Computed values

r²SCAN+D3(BJ)+SOC run on tetragonal K₂HgGeSe₄ (I4̄2m, #121), iodine at the selenium position (I_Se), 1-in-16 replacement (remark: doubtful: it includes the strain energy of another functional's geometry) finished: substitutional energy = 0.52 eV
vdW-DF3-opt2 run on Sr-hardystonite (Sr₂ZnSi₂O₇), magnesium at the zinc position (Mg_Zn), 1-in-4 replacement (remark: doubtful: it includes the strain energy of another functional's geometry) finished: substitutional energy = -2.86 eV
HSE06 run on orthorhombic Sr₂Ag₄SnGe₃ (C222, #21), lithium at the silver position (Li_Ag) (site 1 of 3), 1-in-12 replacement finished: substitutional energy = -0.29 eV
r2SCAN run on orthorhombic Cu₃VS₂Te₂ (Cmm2, #35), silver at the copper position (Ag_Cu) (site 2 of 2), 1-in-12 replacement finished: substitutional energy = 0.42 eV
PET-OMat-S (machine-learned potential) run on Y7RuI12 (R-3), Br substituting for I (site 1 of 2), 1 in 24 finished: substitutional energy = -0.57 eV
MACE-MPA-0 (machine-learned potential) run on HfTiSe4 (P2/m), Sb substituting for Ti, 1 in 4 (remark: doubtful: it includes the strain energy of another functional's geometry) finished: substitutional energy = 3.13 eV
r2SCAN run on monoclinic Ta₂AgCuAl₂ (Pm, #6), tungsten at the tantalum position (W_Ta) (next to 2 Ag, 7 Al, 3 Cu and 4 Ta), 1-in-12 replacement finished: substitutional energy = 0.65 eV
vdW-DF2 run on 5H-CaAlSi (P6̄m2, #187), cadmium at the calcium position (Cd_Ca) (site 3 of 3), 1-in-15 replacement (remark: doubtful) finished: substitutional energy = 1.82 eV
HSE06 run on tetragonal Ta₂NbIr (P4₂/mmc, #131), silver at the iridium position (Ag_Ir), 1-in-8 replacement finished: substitutional energy = 3.52 eV
r2SCAN run on monoclinic MgCd₄S₃Se₂ (Cm, #8), manganese at the cadmium position (Mn_Cd) (next to 4 Se), 1-in-12 replacement finished: substitutional energy = -0.44 eV
SevenNet-l3i5 (machine-learned potential) run on tetragonal PtPb₂ (I4/mcm, #140), bismuth at the lead position (Bi_Pb), 1-in-16 replacement finished: substitutional energy = -0.10 eV
MACE-MPA-0 (machine-learned potential) run on Ti7As2S2 (Imm2), Se substituting for S, 1 in 6 finished: substitutional energy = 0.85 eV
PBEsol run on gamma2-Mn₅Al₈ (R3m, #160), magnesium at the manganese position (Mg_Mn) (next to 6 Al and 6 Mn), 1-in-10 replacement (remark: doubtful) finished: substitutional energy = 1.68 eV
PET-OMat-S (machine-learned potential) run on tetragonal Nb₅Se₄ (I4/m, #87), bismuth at the niobium position (Bi_Nb) (7-fold site), 1-in-15 replacement finished: substitutional energy = 3.21 eV
HSE06+D3(BJ) run on trigonal Bi₃Sb₃Se₂Te₇ (P3m1, #156), bromine at the tellurium position (Br_Te) (site 7 of 7), 1-in-21 replacement (remark: doubtful: it includes the strain energy of another functional's geometry) finished: substitutional energy = -0.33 eV
HSE06 run on D88 Zr₅Si₃, indium at the zirconium position (In_Zr) (15-fold site), 1-in-20 replacement finished: substitutional energy = 2.09 eV
r2SCAN run on tetragonal TaMn₂Ga (P4/mmm, #123), zinc at the gallium position (Zn_Ga), 1-in-8 replacement finished: substitutional energy = 0.48 eV
r²SCAN+D3(BJ)-ATM run on triclinic Ga₂B₂P₃Sb (P1, #1), silicon at the phosphorus position (Si_P) (site 2 of 6), 1-in-12 replacement (remark: doubtful: it includes the strain energy of another functional's geometry) finished: substitutional energy = 1.15 eV
PET-OMat-S (machine-learned potential) run on WFe4Al (F-43m), Sn substituting for Al, 1 in 4 finished: substitutional energy = 1.26 eV
PET-OMat-S (machine-learned potential) run on monoclinic La₂Zn₅Sn (P2₁/m, #11), yttrium at the lanthanum position (Y_La) (15-fold site), 1-in-8 replacement finished: substitutional energy = 0.12 eV
HSE06 run on monoclinic La₃Ag₄Sn₂Ge₂ (C2/m, #12), aluminum at the tin position (Al_Sn), 1-in-6 replacement finished: substitutional energy = 0.68 eV
r2SCAN run on triclinic Nb₂Mo₂S₅Se₃ (P1, #1), antimony at the selenium position (Sb_Se) (site 1 of 3), 1-in-6 replacement (remark: doubtful: it includes the strain energy of another functional's geometry) finished: substitutional energy = 1.87 eV
vdW-DF3-opt1 run on La₂GeI₂, selenium at the iodine position (Se_I) in a sheet, 1-in-14 replacement (remark: doubtful: it includes the strain energy of another functional's geometry) finished: substitutional energy = 0.90 eV
PBEsol run on BaCa2MgSi2O8 (P-3), Sb substituting for Si, 1 in 6 finished: substitutional energy = 6.84 eV
PBEsol run on rhombohedral BaSi₂ (R3̄m, #166), strontium at the barium position (Sr_Ba), 1-in-8 replacement finished: substitutional energy = -0.05 eV
r²SCAN+rVV10 run on alpha-As₂Te₃ (C2/m, #12), gallium at the tellurium position (Ga_Te) (site 1 of 3), 1-in-18 replacement (remark: doubtful) finished: substitutional energy = 1.25 eV
BEEF-vdW run on tetragonal TiNb₂ (I4/mmm, #139), hafnium at the titanium position (Hf_Ti), 1-in-9 replacement finished: substitutional energy = 0.08 eV
r2SCAN run on pseudobrookite-type Al₂TiO₅, zinc at the titanium position (Zn_Ti), 1-in-6 replacement finished: substitutional energy = 9.39 eV
LDA run on A15 Nb₃Sn (Pm3̄n, #223), cobalt at the niobium position (Co_Nb), 1-in-24 replacement (remark: doubtful: it includes the strain energy of another functional's geometry) finished: substitutional energy = 0.25 eV
PBEsol run on rhombohedral BaMg₂Au (R3m, #160), palladium at the gold position (Pd_Au), 1-in-8 replacement finished: substitutional energy = 0.11 eV
LDA run on tetragonal AgCuInGaSe₄ (I4̄, #82), mercury at the indium position (Hg_In), 1-in-4 replacement (remark: doubtful: it includes the strain energy of another functional's geometry) finished: substitutional energy = 1.13 eV
GAM run on hexagonal VCoSi (P6₃mc, #186), zirconium at the vanadium position (Zr_V), 1-in-12 replacement (remark: doubtful: it includes the strain energy of another functional's geometry) finished: substitutional energy = 0.51 eV